| Crystal | Symmetry | Method | Remark | Photon energy at which the direct absorption coefficient reaches 1 μm⁻¹ [eV] | Calculated energy difference ΔE (absorption onset minus band gap) [eV] | Photon energy at which the direct absorption coefficient reaches 10 μm⁻¹ [eV] | Absorption coefficient at 589 nm from direct transitions [per μm] | Ideal PCE at 0.5 μm absorber thickness (direct transitions only) [%] |
|---|---|---|---|---|---|---|---|---|
| orthorhombic KCu<sub>2</sub>Br<sub>2</sub>Cl | Cmcm, orthorhombic | r²SCAN+rVV10 shifted to the HSE06 gap | - | 3.78 | 0.24 | 5.00 | 0.00 | 0.5 |
| orthorhombic KPaUO<sub>6</sub> | Imma, orthorhombic | r²SCAN shifted to the HSE06 gap with spin–orbit coupling | - | 3.63 | 0.16 | 4.49 | 0.00 | 0.7 |
| monoclinic RaCmCl<sub>5</sub> | C2/c, monoclinic | r²SCAN+rVV10 shifted to the HSE06 gap | - | 5.60 | 0.19 | 5.99 | 0.00 | 0.0 |
| tetragonal Na<sub>2</sub>CaPaF<sub>8</sub> | I-4m2, tetragonal | r²SCAN shifted to the HSE06 gap | - | 5.39 | 2.19 | 8.94 | 0.00 | 0.1 |
| SrPb2SnCl8 | Pmmm | r²SCAN shifted to the HSE06 gap with spin–orbit coupling | - | 4.21 | 0.78 | 4.56 | 0.00 | 0.1 |
| triclinic K<sub>2</sub>CeCuF<sub>8</sub> | P-1, triclinic | r²SCAN shifted to the HSE06 gap | - | 3.40 | 0.20 | 3.57 | 0.00 | 1.8 |
| AgTaO3 | R-3 | r²SCAN shifted to the HSE06 gap | - | 4.43 | 0.48 | 4.83 | 0.00 | 0.0 |
| RbPbScF6 | Imma | r²SCAN shifted to the HSE06 gap | - | 5.84 | 0.34 | 6.42 | 0.00 | 0.0 |
| monoclinic Tl<sub>2</sub>ZrI<sub>2</sub>Cl<sub>4</sub> | C2/m, monoclinic | r²SCAN+rVV10 shifted to the HSE06 gap | - | 3.43 | 0.20 | 3.55 | 0.00 | 1.5 |
| tetragonal RbLiFeBr<sub>4</sub> | I-4, tetragonal | r²SCAN+U+rVV10 shifted to the HSE06 gap | - | 3.94 | 0.28 | 5.19 | 0.00 | 0.2 |
| trigonal FrNaPbF<sub>6</sub> | P312, trigonal | r²SCAN shifted to the HSE06 gap with spin–orbit coupling | - | 5.43 | 0.14 | 5.86 | 0.00 | 0.0 |
| NaBa3Sm3Si6O20 | Ama2 | r²SCAN shifted to the HSE06 gap | 4f levels left out | 6.86 | 0.50 | 7.61 | 0.00 | 0.0 |
| orthorhombic Si<sub>2</sub>(CN<sub>2</sub>)N<sub>2</sub> | Aea2, orthorhombic | r²SCAN shifted to the HSE06 gap | - | 6.00 | 0.23 | 6.26 | 0.00 | 0.0 |
| PdH2S4O14 | P21/c | r²SCAN+rVV10 shifted to the HSE06 gap | - | 4.31 | 0.88 | 4.95 | 0.00 | 0.0 |
| monoclinic Tl<sub>2</sub>CoF<sub>4</sub> | C2/m, monoclinic | r²SCAN+U shifted to the HSE06 gap | - | 4.54 | 0.62 | 4.99 | 0.00 | 0.0 |
| orthorhombic Nd<sub>2</sub>TiO<sub>5</sub> | - | r²SCAN shifted to the HSE06 gap | 4f levels left out | 5.30 | 0.13 | 5.51 | 0.00 | 0.0 |